Simulation summary

Compound  System  Theory  Remark  Result
wz-AlN:Ga,La with 8.33% Ga and 8.33% La as percentages of all cation sites  0 GPa, Al40Ga4La4N48 quasirandom supercell, single configuration, one polar domain  GGA-PBEsol  not checked against measurements  piezoelectric tensor component e33 1.58 C m⁻²; piezoelectric tensor component e31 -0.58 C m⁻²; piezoelectric tensor component e15 -0.51 C m⁻²; effective piezoelectric stress coefficient e31,f of a clamped film -1.13 C m⁻²
strontium-doped Hf0.75Zr0.25O2 in the polar Pca2_1 phase, Sr on 6.25% of cation sites with compensating V_O on 3.12% of O sites  unstressed, one Hf23Zr7Sr2O62 special quasi-random structure, single-domain, long axis labelled 1, positive 3 along the polarization relative to the fluorite parent phase  GGA-PBEsol  not checked against measurements  piezoelectric tensor component e33 -1.34 C m⁻²; piezoelectric tensor component e31 -1.21 C m⁻²; piezoelectric tensor component e32 -1.63 C m⁻²; piezoelectric tensor component e15 -0.25 C m⁻²; piezoelectric tensor component e24 0.54 C m⁻²
layered Sr-doped Pca2₁ ZrO2, Sr on 6.25% of cation sites filling adjacent cation planes ⊥ b in turn, with compensating vacancies on 3.12% of O sites  zero external stress, Zr30Sr2O62 periodic cell, one domain, index 1 for the long axis and 3 for the polar axis, pointing along P relative to fluorite  r2SCAN meta-GGA  not checked against measurements  piezoelectric tensor component e33 -1.15 C m⁻²; piezoelectric tensor component e31 -1.75 C m⁻²; piezoelectric tensor component e32 -1.66 C m⁻²; piezoelectric tensor component e15 -0.57 C m⁻²; piezoelectric tensor component e24 0.49 C m⁻²
polar orthorhombic (Pca21) Hf0.5Zr0.5O2 with La on 12.5% of the cation sites and compensating vacancies on 3.12% of the O sites  stress-free, one quasi-random Hf14Zr14La4O62 cell, single domain, axis 1 the long one and 3 along the polarization as counted from fluorite  r2SCAN+rVV10  not checked against measurements; functionals disagree widely  piezoelectric tensor component e33 -0.08 C m⁻²
B-doped wurtzite AlN with B on 25% of cation sites, confined to alternate (0001) planes  Al36B12N48 supercell, zero stress, monodomain  r2SCAN meta-GGA  not checked against measurements  piezoelectric tensor component e33 1.48 C m⁻²; piezoelectric tensor component e31 -0.36 C m⁻²; piezoelectric tensor component e15 -0.16 C m⁻²; effective piezoelectric stress coefficient e31,f of a clamped film -0.77 C m⁻²
wurtzite Al0.75Sc0.25N with O on 12.5% of the anion sites and compensating vacancies on 4.17% of the cation sites  stress-free, one quasi-random Al34Sc12N42O6 cell, single domain  HSE06 hybrid DFT  not checked against measurements  piezoelectric tensor component e33 2.00 C m⁻²; piezoelectric tensor component e31 -0.58 C m⁻²; piezoelectric tensor component e15 -0.23 C m⁻²; effective piezoelectric stress coefficient e31,f of a clamped film -1.58 C m⁻²
B-doped wurtzite GaN with B on 8.33% of cation sites  (0001) thin film under 0% biaxial strain, one quasirandom Ga44B4N48 supercell, monodomain state  DFT-LDA  not checked against measurements  piezoelectric tensor component e33 0.69 C m⁻²; piezoelectric tensor component e31 -0.43 C m⁻²; piezoelectric tensor component e15 -0.29 C m⁻²; effective piezoelectric stress coefficient e31,f of a clamped film -0.60 C m⁻²
magnesium-doped Hf0.5Zr0.5O2 in the polar Pca2_1 phase, Mg on 3.12% of cation sites with compensating V_O on 1.56% of O sites  single-domain (111) epitaxial film at -1% in-plane biaxial strain, single Zr16Hf15MgO63 SQS, 1 ∥ long axis, 3 ∥ polarization defined relative to the fluorite phase  DFT-LDA  not checked against measurements  piezoelectric tensor component e33 -1.68 C m⁻²; piezoelectric tensor component e31 -0.90 C m⁻²; piezoelectric tensor component e32 -1.50 C m⁻²; piezoelectric tensor component e15 -0.13 C m⁻²; piezoelectric tensor component e24 0.75 C m⁻²
Sc-doped wurtzite AlN with Sc on 16.7% of cation sites  0 GPa, Al40Sc8N48 quasirandom supercell, single configuration, one polar domain  GGA-PBEsol  -  piezoelectric tensor component e33 2.08 C m⁻²; piezoelectric tensor component e31 -0.72 C m⁻²; piezoelectric tensor component e15 -0.30 C m⁻²; effective piezoelectric stress coefficient e31,f of a clamped film -1.70 C m⁻²
AlN (wurtzite), Zr content 6.25% of cation sites, compensating cation vacancies 2.08% of cation sites  (0001) thin film under +2% biaxial strain, one quasirandom Al44Zr3N48 supercell, monodomain state  r2SCAN+rVV10  not checked against measurements  piezoelectric tensor component e33 2.47 C m⁻²; piezoelectric tensor component e31 -0.51 C m⁻²; piezoelectric tensor component e15 -0.15 C m⁻²; effective piezoelectric stress coefficient e31,f of a clamped film -1.53 C m⁻²
polar orthorhombic (Pca21) ZrO2 with Ca on 3.12% of the cation sites and Ta on 6.25% of the cation sites  stress-free, one quasi-random Zr29Ta2CaO64 cell, single domain, axis 1 the long one and 3 along the polarization as counted from fluorite  r2SCAN meta-GGA  not checked against measurements  piezoelectric tensor component e33 -1.45 C m⁻²; piezoelectric tensor component e31 -2.07 C m⁻²; piezoelectric tensor component e32 -1.87 C m⁻²; piezoelectric tensor component e15 -0.30 C m⁻²; piezoelectric tensor component e24 0.77 C m⁻²
wurtzite Al0.75Sc0.25N with Ca on 4.17% of the cation sites and O on 4.17% of the anion sites  0 GPa, Al34Sc12Ca2N46O2 quasirandom supercell, single configuration, one polar domain  DFT-LDA  not checked against measurements  piezoelectric tensor component e33 2.51 C m⁻²; piezoelectric tensor component e31 -0.78 C m⁻²; piezoelectric tensor component e15 -0.32 C m⁻²; effective piezoelectric stress coefficient e31,f of a clamped film -2.33 C m⁻²
Ca-doped wurtzite ZnO with Ca on 8.33% of cation sites  0 GPa, Zn44Ca4O48 quasirandom supercell, single configuration, one polar domain  DFT-LDA  not checked against measurements  piezoelectric tensor component e33 1.47 C m⁻²; piezoelectric tensor component e31 -0.67 C m⁻²; piezoelectric tensor component e15 -0.50 C m⁻²; effective piezoelectric stress coefficient e31,f of a clamped film -1.56 C m⁻²
Al0.75Sc0.25N (wurtzite), Hf content 6.25% of cation sites, compensating cation vacancies 2.08% of cation sites  (0001) thin film under -2% biaxial strain, one quasirandom Al32Sc12Hf3N48 supercell, monodomain state  r2SCAN meta-GGA  not checked against measurements  piezoelectric tensor component e33 2.14 C m⁻²; piezoelectric tensor component e31 -0.72 C m⁻²; piezoelectric tensor component e15 -0.35 C m⁻²; effective piezoelectric stress coefficient e31,f of a clamped film -1.83 C m⁻²
ZrO2:(Sr,Ta) in the polar Pca2₁ phase, on 3.12% and 6.25% of cation sites respectively  unstressed, one Zr29Ta2SrO64 special quasi-random structure, single-domain, long axis labelled 1, positive 3 along the polarization relative to the fluorite parent phase  DFT-LDA  not checked against measurements  piezoelectric tensor component e33 -1.77 C m⁻²; piezoelectric tensor component e31 -1.31 C m⁻²; piezoelectric tensor component e32 -1.67 C m⁻²; piezoelectric tensor component e15 -0.16 C m⁻²; piezoelectric tensor component e24 0.81 C m⁻²
Y-doped wurtzite Al0.67Sc0.33N with Y on 16.7% of cation sites  (0001) thin film under +3% biaxial strain, one quasirandom Al24Sc16Y8N48 supercell, monodomain state  r2SCAN meta-GGA  not checked against measurements  piezoelectric tensor component e33 3.75 C m⁻²; piezoelectric tensor component e31 -0.68 C m⁻²; piezoelectric tensor component e15 -0.06 C m⁻²; effective piezoelectric stress coefficient e31,f of a clamped film -3.95 C m⁻²
wz-GaN:Be,Si with 8.33% Be and 8.33% Si as percentages of all cation sites  0 GPa, Ga40Be4Si4N48 quasirandom supercell, single configuration, one polar domain  r2SCAN meta-GGA  not checked against measurements  piezoelectric tensor component e33 0.57 C m⁻²; piezoelectric tensor component e31 -0.37 C m⁻²; piezoelectric tensor component e15 -0.23 C m⁻²; effective piezoelectric stress coefficient e31,f of a clamped film -0.51 C m⁻²
wurtzite Zn0.67Mg0.33O with 4.17% of the anions replaced by S  0 GPa, Zn32Mg16O46S2 quasirandom supercell, single configuration, one polar domain  r2SCAN+rVV10  not checked against measurements  piezoelectric tensor component e33 1.45 C m⁻²; piezoelectric tensor component e31 -0.64 C m⁻²; piezoelectric tensor component e15 -0.47 C m⁻²; effective piezoelectric stress coefficient e31,f of a clamped film -1.44 C m⁻²
polar orthorhombic (Pca21) ZrO2 with Ce on 3.12% of the cation sites  stress-free, one quasi-random Zr31CeO64 cell, single domain, axis 1 the long one and 3 along the polarization as counted from fluorite  HSE06 hybrid DFT  not checked against measurements  piezoelectric tensor component e33 -1.45 C m⁻²; piezoelectric tensor component e31 -2.01 C m⁻²; piezoelectric tensor component e32 -1.82 C m⁻²; piezoelectric tensor component e15 -0.31 C m⁻²; piezoelectric tensor component e24 0.65 C m⁻²
wurtzite AlN with Be on 4.17% of the cation sites and O on 4.17% of the anion sites  0 GPa, Al46Be2N46O2 quasirandom supercell, single configuration, one polar domain  r2SCAN+rVV10  not checked against measurements  piezoelectric tensor component e33 1.53 C m⁻²; piezoelectric tensor component e31 -0.53 C m⁻²; piezoelectric tensor component e15 -0.28 C m⁻²; effective piezoelectric stress coefficient e31,f of a clamped film -0.95 C m⁻²
polar orthorhombic (Pca2_1) HfO2, Al on 6.25% of cation sites, compensating O vacancies on 1.56% of O sites, uncompensated O vacancies on 1.56% of O sites  unstressed, one Hf30Al2O62 special quasi-random structure, single-domain, long axis labelled 1, positive 3 along the polarization relative to the fluorite parent phase  DFT-LDA  not checked against measurements  piezoelectric tensor component e33 -1.26 C m⁻²; piezoelectric tensor component e31 -1.08 C m⁻²; piezoelectric tensor component e32 -1.17 C m⁻²; piezoelectric tensor component e15 -0.17 C m⁻²; piezoelectric tensor component e24 0.86 C m⁻²
polar orthorhombic (Pca21) Hf0.5Zr0.5O2 with Y on 6.25% of the cation sites and compensating vacancies on 1.56% of the O sites  (001) film at -2% biaxial strain, one quasi-random Hf15Zr15Y2O63 cell, single domain, axis 1 the long one and 3 along the polarization as counted from fluorite  DFT-LDA  not checked against measurements  piezoelectric tensor component e33 -1.05 C m⁻²; piezoelectric tensor component e31 -0.28 C m⁻²; piezoelectric tensor component e32 -1.65 C m⁻²; piezoelectric tensor component e15 0.08 C m⁻²; piezoelectric tensor component e24 0.87 C m⁻²
polar orthorhombic (Pca21) HfO2 with Sn on 12.5% of the cation sites  stress-free, one quasi-random Hf28Sn4O64 cell, single domain, axis 1 the long one and 3 along the polarization as counted from fluorite  HSE06 hybrid DFT  not checked against measurements  piezoelectric tensor component e33 -2.26 C m⁻²; piezoelectric tensor component e31 -3.74 C m⁻²; piezoelectric tensor component e32 -2.02 C m⁻²; piezoelectric tensor component e15 -0.59 C m⁻²; piezoelectric tensor component e24 0.33 C m⁻²
beryllium-doped ZrO2 in the polar Pca2_1 phase, Be on 3.12% of cation sites with compensating V_O on 1.56% of O sites  single-domain (111) epitaxial film at -2% in-plane biaxial strain, single Zr31BeO63 SQS, 1 ∥ long axis, 3 ∥ polarization defined relative to the fluorite phase  r2SCAN+rVV10  not checked against measurements  piezoelectric tensor component e33 -2.43 C m⁻²; piezoelectric tensor component e31 -1.22 C m⁻²; piezoelectric tensor component e32 -1.95 C m⁻²; piezoelectric tensor component e15 -0.10 C m⁻²; piezoelectric tensor component e24 0.67 C m⁻²